First-principles data

| Compound | Symmetry | System | Functional | Remark | Result |
|---|---|---|---|---|---|
| GaN (gallium(III) nitride) | - | Ga-site Zn next to the F interstitial (Zn_Ga–Fᵢ), charge -1, Cs symmetry, local vibrational mode: the 2nd highest of 6, mostly of atoms other than the defect's F | RPBE at r²SCAN's lattice | may lie within the host's longitudinal optical band | harmonic vibrational frequency 740 cm-1 |
| AlAs (aluminium arsenide) | - | As-site O next to Al-site Si (O_As–Si_Al), charge 0, C3v symmetry, local vibrational mode: the 5th highest of 8, shared by the defect's O and Si, in a phonon gap | r2SCAN | its lab check passed, but had no case like this | harmonic vibrational frequency 298 cm-1; harmonic frequency ω with the defect oxygen atom labeled as ¹⁸O instead of ¹⁶O 292 cm-1; harmonic LVM frequency ω with ³⁰Si instead of ²⁸Si as the defect Si atom 295 cm-1 |
| clean p(2×2)-reconstructed Si(100) surface with asymmetric dimers | - | band of the symmetric N-C stretch of CH3 bonded to N (mixed with the rock of CH3 bonded to N; the higher in wavenumber of 2 such; 2 modes per cell) at the reacting site after the step HfCp(NMe2)3 → Hf(C5H5)(NMe2)2* + NMe2*, simulation cell of 1.2 nm² | rev-vdW-DF2 | the product may have lower forms | harmonic vibrational frequency (intensity-weighted average) 947 cm-1 |
| AlN (aluminium nitride) | - | Al-site Ge next to Al-site Si (Ge_Al–Si_Al), charge -2, Cs symmetry, local vibrational mode: the only one, mainly a stretch of N-Si | PBEsol at r²SCAN's lattice | - | vibrational wavenumber in the harmonic approximation using a cell with 72 sites and a single k point 1016 cm-1 |
| hydroxylated m-HfO₂(1̄11) surface (OH coverage: 2.3 nm⁻² terminal, 2.3 nm⁻² bridging) | - | band of the bend of CH bonded to two C and Ru (mixed with the C-C stretch of CH bonded to two C and Ru; the 3rd highest in wavenumber of 6 such; 2 modes per cell) at the reacting site after the step O-H* + RuCp2 → O-Ru(C5H5)* + CpH, simulation cell of 1.3 nm² | PBEsol | such values missed their lab check in r2SCAN+rVV10; the product may have lower forms | harmonic vibrational frequency (intensity-weighted average) 1038 cm-1 |
| hexagonal La2O3 | P-3m1 | Si on La's site next to a vacancy of O, charge +3, at a 4-fold site of O, 6-fold site of O and a 4-fold site of O, C1 symmetry, local vibrational mode: the highest of 4 | HSE06 at r²SCAN's lattice | its lab check passed, but had no case like this | harmonic vibrational frequency 853 cm-1 |
| uncovered (111) face of aluminum | - | gain peak (mostly the umbrella of CH3 bonded to N) in the infrared difference spectrum (after less before, reacting groups only, field normal to the surface, 20 cm-1 line width) of the step Hf(NMe2)4 → Hf(NMe2)3* + NMe2*, simulation cell of 1.1 nm² | r²SCAN+rVV10 | such values missed their lab check in r2SCAN+rVV10; the product may have lower forms | harmonic frequency 1438 cm-1 |
| hydroxylated m-ZrO₂(001) surface at a bridging OH coverage of 7.5 nm⁻² | - | band of the bend of OH bonded to two Zr (mixed with the antisymmetric Zr-O stretch of OH bonded to two Zr; symmetric Zr-O stretch of OH bonded to two Zr; the 4th highest in wavenumber of 4 such; 5 modes per cell), simulation cell of 1.1 nm² | r²SCAN+rVV10 | such values missed their lab check in r2SCAN+rVV10; less sure, as it couples to atoms that were held | harmonic vibrational frequency (intensity-weighted average) 504 cm-1 |